First-principles data

crystal & system & theory & Hirshfeld charge on the Ir in the product [e] \\
\hline
gas-phase reaction in which the acetylacetonate complex Ir(acac)(CO)2 oxidatively adds SiH4 to afford IrH(SiH3)(acac)(CO)2 & acac: acetylacetonate & ωB97X-D3(BJ) & 0.13 \\